scalar-relativistic Hartree-Fock run on isolated neutral Rb–Hf atom pair, lowest electronic state found, relative to the separated-atom limit (remark: not checked against measurements) finished: V(r = 0.8 Å) = 558.0 eV, V(r = 0.9 Å) = 351.5 eV, V(r = 1 Å) = 228.2 eV
DFT-LDA run on wurtzite Al0.67Sc0.33N with C on 4.17% of the anion sites and O on 4.17% of the anion sites, stress-free, one quasi-random Al32Sc16C2N44O2 cell finished: longitudinal wave velocity along the c axis at constant electric displacement = 8.58 km/s
HSE06 on r2SCAN geometries run on HfO2, knocked-on oxygen atom, monoclinic baddeleyite, a < b < c, β = 99°, PKA site CN = 4 (Hf), N = 192 atoms, T = 0 K, recoil angle ≈ 3° to [-100] and 43° to a bonded neighbor's direction, O atom 2.2 Å ahead at impact parameter 1.2 Å, E_PKA = 20.6 eV, one MD run (remark: not checked against measurements; may be off, as a trajectory didn't conserve energy well) finished: max. PE over trajectory frames (perfect lattice taken as zero) = 14.88 eV
ωB97M-V//r2SCAN+rVV10 run on OH-terminated amorphous Al2O3 (7.2 OH nm⁻²), reaction O-H* + Ru(EtCp)(dmpd) → O-Ru(EtCp)* + Hdmpd (Ru(EtCp)(dmpd) = (2,4-dimethylpentadienyl)(ethylcyclopentadienyl)ruthenium), slab cell with a surface area of 1.11 nm² (remark: r2SCAN+rVV10 missed its lab check on barriers; crowded by its periodic images; one patch of a glass that a learned potential made; the slab has a lower form) finished: activation energy Ea referenced to the adsorbed state = 1.36 eV, transition-state energy referenced to the reactants at infinite separation = 0.03 eV
PBEsol (partly with r2SCAN force constants) + T-matrix and Boltzmann transport run on ZB InP, P vacancy, +1 charge state, 1 × 10²⁰ defects per cm³, at 300 K within the relaxation time approximation, excluding scattering by free carriers (remark: the same calculation in r2SCAN missed its lab check on dopants that give free carriers; the defect's scattering is probably a little low; a lower structure may have been missed; this charge state may not be the stable one; rough, as an atom is too loosely held to be harmonic) finished: phonon frequency f_50 at 50% of the accumulated κph = 1.2 THz, phonon mean free path ℓ at which the normalised accumulated κ is 50% = 50 nm
PBEsol on HSE06 geometries run on Si-I, gallium-tin pair (Ga(Si)–Sn(Si)), charge 0, spin 1/2, about C3v symmetry, nucleus: Si with 4 Si at 2.35 to 2.36 Å, 3.87 Å from the atom with the most spin, mean of 3 alike (remark: probably depends on the cell's size) finished: local spin population from Voronoi analysis = 0.022 electrons
B2GP-PLYP-D3(BJ)//ωB97X-D3(BJ) run on gas-phase TaCl5(CO) fragmenting into TaCl4(CO) and atomic chlorine (remark: not checked against measurements) finished: bond strength (BDE, 0 K) = 3.59 eV
r2SCAN+rVV10 run on Ca adatom on a free-standing 1H-WS2 monolayer containing a single top-layer S vacancy (remark: this method missed its lab check) finished: binding energy at the most stable site, relative to the free atom (positive = bound) = 3.66 eV, energy of the transition state for crossing the sheet, with the free atom as zero = 5.10 eV, ΔE at the most stable site vs. bulk Ca = -1.43 eV, energy of the penetration transition state referenced to bulk Ca = 7.33 eV, most favourable site energy, adatom on the perfect sheet taken as zero = -2.45 eV, energy change from an adatom on the pristine sheet to the transition state for crossing the sheet = 6.31 eV
rev-vdW-DF2 run on the reaction Mo(NH)Cl3* → Mo(NH)Cl2* + Cl* on Mo/N-terminated β-Mo2N(001) (remark: this method puts whole depositions too far uphill; the program warned about an electronic state) finished: ΔE of reaction with adsorbates at infinite separation = 0.19 eV
binary-encounter-Bethe (BEB) theory on Hartree-Fock orbitals with an ωB97M-V threshold run on gaseous In(vinyl)2, name: divinylindium (remark: not checked against measurements) finished: electron-impact ionisation rate coefficient for Maxwellian electrons at kT = 2 eV = 9.3e-16 m³/s, electron-impact ionisation rate coefficient for Maxwellian electrons at kT = 3 eV = 5.2e-15 m³/s, electron-impact ionisation rate coefficient for Maxwellian electrons at kT = 5 eV = 2.6e-14 m³/s, electron-impact ionisation rate coefficient for Maxwellian electrons at kT = 10 eV = 1.1e-13 m³/s
HSE06 hybrid DFT run on HfZrO4 in Pc, Cu on Hf's site, polar orthorhombic phase, Hf and Zr in alternate (001) planes, charge -1, spin 1, about C1 symmetry, nucleus: O with 1 Cu at 2.01 Å, 1 Hf at 2.04 Å and 1 Zr at 2.16 Å, 2.01 Å from the atom with the most spin, mean of 2 alike finished: local p-channel spin population (PAW-sphere projection) = 0.141 electrons
r2SCAN+rVV10 run on α-cristobalite SiO2(101) with 4.9 single silanols per nm², etch step (*O)3SiF + COF2(g) → (*O)2SiF2 + *OCOF (COF2 breaking the Si-O back bond), 1.63 nm² cell finished: outward dipole moment of the cell with the products adsorbed, relative to the unreacted surface = -0.13 e Å
r2SCAN+rVV10 run on wurtzite AlN alloyed with In at 33.3% of the cation sites, (0001) film, equibiaxial strain -3%, one SQS realization, cell contents Al32In16N48 finished: effective CN of Al = 4.0, average length of bonds to Al = 1.881 angstrom, effective CN of In = 4.0, average length of bonds to In = 2.101 angstrom, effective CN of N = 3.7, average length of bonds to N = 1.923 angstrom
r2SCAN+rVV10//rev-vdW-DF2 run on NH3(ads) → NH2(ads) + H(ads) on Ir(111) at a F precoverage of 7.8 nm⁻², lateral cell area: 1.03 nm² (remark: the same calculation in rev-vdW-DF2 missed its lab check on clean surfaces' barriers; any barrier to entering the layer is left out) finished: ETS relative to the gas-phase reactant = -0.73 eV
rev-vdW-DF2 run on clean Ag(111) single-crystal surface, ordered monolayer of the carboxylic acid C13H26O2 (R-COOH → RCOO* + ½ H2, R = dodecyl), coverage 5.56 molecules nm⁻², 2 per surface cell (remark: this kind of calculation missed its lab check) finished: adlayer thickness from the outermost atom of the uncoated surface to that of the adsorbates, disregarding hydrogen = 16.5 angstrom
PBEsol ΔSCF on HSE06 geometries run on nitrided SiO2 on the (0001) and (000-1) faces of 4H-SiC, O atom (bonded to 1 H at 0.97 Å and 1 Si at 1.60 Å with an angle of 125°; bonded to the added H; 1.2 Å into the amorphous SiO2 from the interface at the C face (000-1) of 4H-SiC) at interstitial H (charge 0; spin moment 1 μB; 1.0 Å into the amorphous SiO2 from the interface at the C face (000-1) of 4H-SiC) in a stack (remark: atoms' shifts narrowly missed their lab check; one small model of the interface; the H stays a proton, with its electrons on the stack's own atoms) finished: O 1s core-level shift in the initial-state approximation, with respect to the same atom in the absence of the defect = -0.71 eV, ΔEB^final(O 1s), screening term only, vs. the same atom without the defect = 0.57 eV
r2SCAN with semicore states run on amorphous InGaZnO4 (cooled at 270 K/ps), Ga atom (bonded to 5 O at 1.89 to 1.99 Å), defect-free, quenched sample 4 (remark: such values missed their lab check; a learned potential made the glass) finished: C_Q (e²qQ/h) of ⁷¹Ga = 15.7 MHz
r2SCAN ΔSCF on HSE06 geometries run on Al2O3 film on the Al0.25Ga0.75N(0001) substrate, O atom (bonded to 3 Al at 1.79 to 2.02 Å; 2.0 Å from the defect's centre; 4.1 Å into the amorphous Al2O3 from the interface at the Ga face (0001) of Al0.25Ga0.75N) at an O vacancy (charge 0; 4.8 Å into the amorphous Al2O3 from the interface at the Ga face (0001) of Al0.25Ga0.75N) in a stack (remark: atoms' shifts narrowly missed their lab check; one small model of the interface; the glass has partly ordered; atoms move off their sites) finished: O 1s core-level shift (CLS) referenced to the same atom in the defect-free cell = 0.65 eV
r2SCAN meta-GGA run on trigonal NTa2 in P-31m, Cl(i) migration, kick-out configuration with Cl in place of N at the energy minimum, taken at the highest saddle for 3D migration, with 4 Ta and 3 N around Cl (remark: rough, from a coarse k-mesh) finished: relaxation volume ΔV_rel = 19.9 Å³
ωB97M-V//ωB97X-D3(BJ) run on gaseous Ru(acac), name: (acetylacetonato)ruthenium finished: Ru 5s contribution to the orbital occupied by the extra electron at the optimized anion geometry = 77 %, share of the attached electron's orbital in the relaxed anion not accounted for by the isolated atoms' occupied shells = 16 %, r_rms of the extra electron's orbital in the relaxed anion = 2.4 angstrom
r2SCAN meta-GGA run on monoclinic ordered Sc0.125Al0.875N in Cm, chlorine-on-nitrogen substitution (Cl(N)), atomically ordered alloy, substitution at the 2a Wyckoff site, 4 neighbouring Al atoms, average site–Al distance 1.94 Å finished: unpaired electron number in the q = +2 state = 0.0, unpaired electron number in the q = +1 state = 1, unpaired electron number in the q = 0 state = 0.0, unpaired electron number in the q = -1 state = 1, on-site magnetic moment of Cl in the -1 charge state, integrated over the PAW sphere = 0.02 μB
HSE06 ΔSCF on r2SCAN+rVV10 geometries run on NH2/NH-terminated a-Si3N4 (4.3 NH2 nm⁻², 4.3 NH nm⁻²), C atom (bonded to 2 H, C and Ga; one of 3 alike) of intact adsorbed GaEt3, adsorbed at an areal density of 0.86/nm² (remark: not checked against measurements; one small patch, and a learned potential made the glass; the surface is metastable, as it has a lower form) finished: core-level C 1s binding-energy shift (relative to C bonded to 2 H, C and Ga in gaseous GaEt3) = -2.17 eV
RPBE//rev-vdW-DF2 run on Al/Rh-terminated RhAl(110) with adsorbed AlH(CH3)2 (remark: the same calculation in rev-vdW-DF2 missed its lab check; a bond is so stretched that an adsorbate may be little more than its pieces) finished: binding energy to the surface (negative if bound) = -1.69 eV, formation energy with Al(s), CH4(g) and H2(g) as reference states = 0.12 eV
RPBE//rev-vdW-DF2 run on H loss from cyclo[CH(SiH2)CHCHCHCH]* to the surface, giving cyclo[CH(SiH)CHCHCHCH]* + H*, on Ni/Si-terminated NiSi(111) (remark: the surface itself rearranges; a lower path, on which other bonds change too, may exist) finished: activation barrier relative to the adsorbed reactant = 0.51 eV